DFT results

Q: What does r2SCAN meta-GGA give for an H atom (neighbours Ga at 1.55 Å (which has 2 O); nearest O at 1.77 and 2.83 Å) at an O vacancy holding one H (charge 0; as H on metal; the missing O was bonded to 1 In, 1 Ga and 1 Zn; nearest metals Ga at 1.6 Å, In at 1.8 Å, Ga at 2.6 Å, Ga at 3.5 Å and Ga at 3.6 Å) in InGaZnO4 in the amorphous phase (remark: not checked against measurements; a learned potential made the glass; the structure isn't a minimum in HSE06; this form is never the stable one in HSE06)?
A: The Fermi contact term of the ¹H hyperfine interaction is 278 MHz, the principal hyperfine parameter Aii of ¹H (smallest in magnitude) is 274 MHz, the ¹H hyperfine interaction along the principal axis of second-strongest coupling is 275 MHz and the A_max(¹H) (hyperfine principal value of largest magnitude) is 284 MHz.

Task: estimate the DFT (PBEsol) result for the band of the O-H stretch of OH bonded to Si (2 modes per cell) at the reacting site before the step O-H* + SiMe2(NMe2)2 → O-SiMe(NMe2)2* + CH4 on (101) surface of α-cristobalite SiO2 with 4.9 Q³ silanols/nm² (supercell cross-section 1.6 nm²) (remark: such values missed their lab check in r2SCAN+rVV10).
Answer: intensity-weighted mean harmonic frequency 3588 cm⁻¹